Calculated properties

At the PBEsol on r2SCAN geometries level, the recoil ejection of H from the surface of bare p(2×2) buckled-dimer (100) surface of silicon modified by adding 3.4 HBr per square nanometer (kick along the outward normal to the H atom, which has 1 H-Si bond to the surface and lies 0.62 Å below the highest atom, 1.18 nm² cell at 0 K) (remark: the same calculation in r2SCAN missed its lab check on differences between elements' cohesive energies) shows a rigid dissociation energy for loss of neutral H (no atoms relaxed) of 3.52 eV.
According to HSE06 on r2SCAN geometries, the recoil ejection of HfF from the surface of rearranged form of amorphous HfO2 with F, then modified (O replaced by 2 F: 3.3 per nm²) (kick along the outward normal to the group HfF as a whole, which has 1 Hf-O and 5 Hf-F bonds to the surface and whose Hf lies 2.21 Å below the highest atom, 1.19 nm² cell at 0 K) (remark: not checked against measurements; a learned potential made the glass) has a frozen-geometry removal energy E_rem of neutral HfF of 22.32 eV.